First-principles data

FeTi6Sb2 (space group No. 189) / r²SCAN / states at the Fermi level 0.84 per eV per atom
Ga4GeS7 (space group Pc) / r²SCAN / elastic constant (C11) 97.1 GPa / elastic constant (C12) 19.3 GPa / elastic constant (C13) 13.3 GPa / elastic constant (C22) 65.4 GPa / elastic constant (C23) 17.8 GPa / elastic constant (C33) 83.7 GPa
Zr2AlSe (space group Cmcm) / r²SCAN / reflectance (450 nm) 41 % / reflectance (550 nm) 46 % / reflectance (633 nm) 48 % / reflectance (650 nm) 48 %
Ga5VTi6 (space group No. 10) / r²SCAN / states at the Fermi level per eV per atom of its element (Ti 3d) 0.75 / states at the Fermi level per eV per atom of its element (V 3d) 0.62 / states at the Fermi level per eV per atom of its element (Ga 4s) 0.012 / states at the Fermi level per eV per atom of its element (Ga 4p) 0.15